monoclinic Na3Mg2WO6 (space group C2/m, No. 12) by r²SCAN+U -> energy separation to the next valence band of the same spin 2.22 eV